Simulation summary

## Si: the Si(001) surface with 1 Hf, 1 N and 1 H added, and 1 Si removed, structure 751e29
PBEsol results
E_rel (start = 0): 1.03 eV